Calculated properties

gaseous CH2ClI, name: chloroiodomethane by binary-encounter-Bethe (BEB) theory on G0W0 levels//ωB97X-D3(BJ) (remark: not checked against measurements) -> rate coefficient for ionization by electron impact (Maxwell–Boltzmann distribution, k_BT_e = 2 eV) 4.4e-16 m³/s, rate coefficient for ionization by electron impact (Maxwell–Boltzmann distribution, k_BT_e = 3 eV) 3.4e-15 m³/s, rate coefficient for ionization by electron impact (Maxwell–Boltzmann distribution, k_BT_e = 5 eV) 2e-14 m³/s, rate coefficient for ionization by electron impact (Maxwell–Boltzmann distribution, k_BT_e = 10 eV) 9.4e-14 m³/s
gaseous Pt(vtms)(CO)2, name: dicarbonyl(vinyltrimethylsilane)platinum by binary-encounter-Bethe (BEB) theory on G0W0 levels//ωB97X-D3(BJ) (remark: not checked against measurements) -> rate coefficient for ionization by electron impact (Maxwell–Boltzmann distribution, k_BT_e = 2 eV) 9.6e-16 m³/s, rate coefficient for ionization by electron impact (Maxwell–Boltzmann distribution, k_BT_e = 3 eV) 7.2e-15 m³/s, rate coefficient for ionization by electron impact (Maxwell–Boltzmann distribution, k_BT_e = 5 eV) 4.5e-14 m³/s, rate coefficient for ionization by electron impact (Maxwell–Boltzmann distribution, k_BT_e = 10 eV) 2.2e-13 m³/s